First-principles data

zirconium oxysulfide (ZrOS) (P2$_1$3), H at an interstitial site / HSE06 / (+/-) defect level above the top of the valence band: 2.85 eV / (+/-) defect level below the bottom of the conduction band: 0.69 eV
beta-silicon nitride, P-P pair ($\mathrm{P_{Si}}$–$\mathrm{P_{Si}}$) / r2SCAN (remark: some electrons of P_Si–P_Si(-4) may be the host's own; P_Si–P_Si(-4) may not be converged; P_Si–P_Si(-6) may not be converged; some electrons of P_Si–P_Si(-6) may be the host's own) / (4-/6-) defect level above the top of the valence band: 4.99 eV
chalcopyrite-type zinc tin phosphide, Al-for-Sn substitution / r2SCAN with HSE06 band edges / (0/-) defect level above the top of the valence band: 0.04 eV / (0/-) defect level below the bottom of the conduction band: 1.63 eV
Zr2WO4(PO4)2 (Pbcn), O vacancy, site 8d at 0.03 0.17 0.42 / HSE06 (remark: further charges may be stable) / (2+/0) defect level above the top of the valence band: 3.21 eV / (2+/0) defect level below the bottom of the conduction band: 2.07 eV
HgIn$_4$P$_4$S (R3m), In vacancy defect, site 3a: 0 0 0.6 / r2SCAN+rVV10 with HSE06 band edges / (2-/3-) defect level above the top of the valence band: 0.94 eV / (2-/3-) defect level below the bottom of the conduction band: 0.23 eV
cubic scandium oxide (Ia$\bar{3}$), Al-vacancy pair ($\mathrm{Al_{Sc}}$–$\mathrm{Vac_{Sc}}$) / HSE06 / (0/3-) defect level above the top of the valence band: 1.97 eV / (0/3-) defect level below the bottom of the conduction band: 3.73 eV
AgSnO(PO4) (C2/c, #15), nitrogen on the oxygen site (NO), 8f site at (0.09, 0.22, 0.63) / r2SCAN with HSE06 band edges / (0/-) defect level above the top of the valence band: 1.82 eV / (0/-) defect level below the bottom of the conduction band: 1.37 eV
TiGeO4 (Cmmm), V on Ti's site / HSE06 / (+/0) defect level above the top of the valence band: 1.18 eV / (+/0) defect level below the bottom of the conduction band: 1.72 eV / (0/-) defect level above the top of the valence band: 2.10 eV / (0/-) defect level below the bottom of the conduction band: 0.80 eV
FeSbSe (P21/c), F on Se's site / r2SCAN with HSE06 band edges / (+/0) defect level above the top of the valence band: 0.44 eV / (+/0) defect level below the bottom of the conduction band: 0.73 eV / (0/-) defect level above the top of the valence band: 0.86 eV / (0/-) defect level below the bottom of the conduction band: 0.31 eV
GaAl$_3$O$_6$ (R$\bar{3}$), Co-for-Ga substitution / r2SCAN with HSE06 band edges / (3+/2+) defect level above the top of the valence band: 0.03 eV / (3+/2+) defect level below the bottom of the conduction band: 6.85 eV / (2+/+) defect level above the top of the valence band: 0.47 eV / (2+/+) defect level below the bottom of the conduction band: 6.41 eV / (+/0) defect level above the top of the valence band: 1.57 eV / (+/0) defect level below the bottom of the conduction band: 5.32 eV
zinc-blende magnesium selenide, N-for-Se substitution / r2SCAN+rVV10 with HSE06 band edges (remark: further charges may be stable) / (0/-) defect level above the top of the valence band: 1.12 eV / (0/-) defect level below the bottom of the conduction band: 2.55 eV
monoclinic hafnium oxide, Cu-for-Hf substitution / HSE06 / (-/2-) defect level above the top of the valence band: 1.36 eV / (-/2-) defect level below the bottom of the conduction band: 4.35 eV / (2-/3-) defect level above the top of the valence band: 4.22 eV / (2-/3-) defect level below the bottom of the conduction band: 1.50 eV
zinc silicate phase II, Si vacancy defect / r2SCAN with HSE06 band edges (remark: further charges may be stable) / (0/2-) defect level above the top of the valence band: 2.60 eV / (0/2-) defect level below the bottom of the conduction band: 2.13 eV / (3-/4-) defect level above the top of the valence band: 4.15 eV / (3-/4-) defect level below the bottom of the conduction band: 0.58 eV
Na$_3$BP$_2$ (P2$_1$/c), Si-for-P substitution, Wyck. 4e, frac. coords [0.0, 0.72, 0.36] / r2SCAN with HSE06 band edges / (0/-) defect level above the top of the valence band: 1.28 eV / (0/-) defect level below the bottom of the conduction band: 1.33 eV
2H-tungsten diselenide, N at an interstitial site / r2SCAN+rVV10 with HSE06 band edges / (+/0) defect level above the top of the valence band: 0.10 eV / (+/0) defect level below the bottom of the conduction band: 1.40 eV / (0/-) defect level above the top of the valence band: 0.65 eV / (0/-) defect level below the bottom of the conduction band: 0.85 eV
rutile germanium dioxide (P4$_2$/mnm), Sb-vacancy pair ($\mathrm{Sb_{Ge}}$–$\mathrm{Vac_{O}}$) / HSE06 (remark: at or just beyond a band edge in HSE06) / (+/0) defect level above the top of the valence band: 3.94 eV / (+/0) defect level below the bottom of the conduction band: -0.20 eV
BiCuPtS$_3$ (P2$_1$2$_1$2$_1$), N-for-S substitution, site 4a: 0.24 0.13 0.91 / HSE06 / (0/-) defect level above the top of the valence band: 0.01 eV / (0/-) defect level below the bottom of the conduction band: 1.26 eV
2H-MoS2 (P63/mmc), W on Mo's site next to a vacancy of S / r2SCAN / (0/-) defect level above the top of the valence band: 0.65 eV
GaAl$_7$O$_{12}$ (R$\bar{3}$), N-for-O substitution, Wyckoff site 18f, x = 0.0, y = 0.16, z = 0.25 / r2SCAN with HSE06 band edges / (0/-) defect level above the top of the valence band: 3.00 eV / (0/-) defect level below the bottom of the conduction band: 4.40 eV
Ba$_2$MgGa$_2$P$_4$ (C2/m), C-for-P substitution, site multiplicity 4, Wyckoff letter i, coordinates 0.21, 0, 0.18 / HSE06 / (+/-) defect level above the top of the valence band: 0.54 eV / (+/-) defect level below the bottom of the conduction band: 0.37 eV
orthorhombic dicalcium germanide, La-for-Ca substitution, multiplicity 4, Wyckoff letter c, fractional position 0.02, 0.25, 0.18 / r2SCAN with HSE06 band edges / (+/0) defect level above the top of the valence band: 0.73 eV / (+/0) defect level below the bottom of the conduction band: 0.01 eV
bismite (bismuth oxide), F-for-O substitution, Wyck. 4e, frac. coords [0.28, 0.2, 0.21] / HSE06 / (+/-) defect level above the top of the valence band: 2.88 eV / (+/-) defect level below the bottom of the conduction band: 0.49 eV
Ba$_{10}$Bi$_7$Sb$_3$O$_{30}$ (P$\bar{1}$), H at an interstitial site / r2SCAN with HSE06 band edges (remark: further charges may be stable) / (+/-) defect level above the top of the valence band: 0.98 eV / (+/-) defect level below the bottom of the conduction band: 0.47 eV
Zn3(AsO4)2 (P21/c), O vacancy, site 4e at 0.28 0.64 0.47 / DD-RSH-CAM (remark: further charges may be stable) / (2+/0) defect level above the top of the valence band: 3.93 eV / (2+/0) defect level below the bottom of the conduction band: 2.80 eV